r2SCAN predicts that the (11$\bar{2}$0) surface plane of Cd$_{3}$ZnSTe$_{3}$ (space group #160) (film thickness 4.4 Å) has an ionization energy of 5.76 eV.
PBEsol predicts that a neutral P vacancy (next to 2 Al and 2 In) in In4AlP3As2 (space group Imm2) (30-atom cell) (remark: doubtful: it relaxed to a cell whose proportions differ from the given one's by over 8%) has a net magnetic moment of the simulation cell (spin only) of 0.556 μB and a largest atomic spin magnetic moment of 0.075 μB.
r2SCAN gives Pb$_\text{Zr}$ (site 2 of 2) in Zr$_{3}$SiO (space group #63) (16.7% Pb doping) a density of states within about 0.4 eV of the Fermi energy of 0.505 states/eV per atom.
r2SCAN+D3(BJ) predicts that V$_\text{Nb}^{×}$ (site 1 of 2) in platinum titanium niobium sulfide PtTiNb$_{2}$S$_{8}$ (space group #156) (supercell size: 36 atoms) has a density of states within about 0.4 eV of the Fermi energy of 0.388 states/eV per atom.
r2SCAN predicts that the calcium aluminum germanide CaAl$_{3}$Ge (space group #1) has a density of states within about 0.4 eV of the Fermi energy of 0.397 states/eV per atom.
HSE06 gives Ge$_\text{Si}$ (site 2 of 2) in PdSi$_{3}$P$_{4}$ (space group #121) (sublattice concentration 1/12) a calculated largest spacing between adjacent energy levels near the Fermi level of 0.993 eV and a calculated gap between the highest occupied and lowest unoccupied levels of 0.993 eV.
vdW-DF-C09 gives Pt2Ni (space group I41/amd) (remark: doubtful: it includes the strain energy of another functional's geometry) a formation energy from the elements of -0.03 eV/atom.
PBEsol predicts that V$_\text{Se}^{×}$ (site 2 of 2) in Ge$_{5}$S$_{2}$Se$_{2}$Te (space group #8) (supercell size: 30 atoms) (remark: doubtful: the cells may differ in a second way, such as a distortion that only some of them made, so their differences needn't come from the stated change) has an average outward relaxation of the first-neighbor shell around the defect of -0.191 Å and a largest displacement of a host atom of 0.550 Å.
MACE-MPA-0 (machine-learned potential) gives V2CoNi2Si4 (space group I4mm) a bulk modulus B$_{0}$ of 144 GPa.
MGGAC gives Zn$_{4}$SiGe$_{3}$As$_{8}$ (space group #5) a calculated energy gap of 0.00 eV.
MS-PBEl predicts that V$_\text{Te}^{×}$ (site 1 of 2) in Y$_{8}$Sb$_{3}$PTe$_{4}$ (space group #166) (32 atoms per supercell, pure elements as reference) (remark: doubtful: it includes the strain energy of another functional's geometry) has a formation energy E$_{f}$ of 3.72 eV.
r2SCAN predicts that the thallium cadmium iodide Tl$_{3}$Cd$_{2}$I$_{7}$ (space group #55) (remark: doubtful: it includes the strain energy of another functional's geometry) has a formation energy from the elements of -0.87 eV/atom.
rev-vdW-DF2 gives the (10$\bar{1}$1) surface plane of strontium sulfide Sr$_{4}$S$_{3}$ (space group #166) (film thickness 10.9 Å) a density of states within about 0.2 eV of the Fermi energy of 0.350 states/eV per atom.
HSEsol predicts that the (110) surface plane of ordered InAs$_{0.5}$Sb$_{0.5}$ (space group #26) (film thickness 15.4 Å) has an EA of 4.21 eV.
SCAN0 predicts that I$_\text{Br}$ in NaCaClBr$_{2}$ (space group #63) (sublattice concentration 1/12) has a calculated largest spacing between adjacent energy levels near the Fermi level of 6.172 eV and a calculated gap between the highest occupied and lowest unoccupied levels of 6.172 eV.
HSE06 gives the (11$\bar{2}$0) surface plane of nickel carbide Ni$_{3}$C (space group #182) (film thickness 4.5 Å) (remark: doubtful: it includes the strain energy of another functional's geometry) a surface energy σ of 2.34 J/m^2.